monoclinic Th6N5F (space group C2/m) was studied in GGA-PBEsol, where its ρ equals 12.27 g/cm^3, its E_hull (compound itself excluded from the hull) equals 50 meV per atom and its N(EF) equals 0.42 per eV per atom.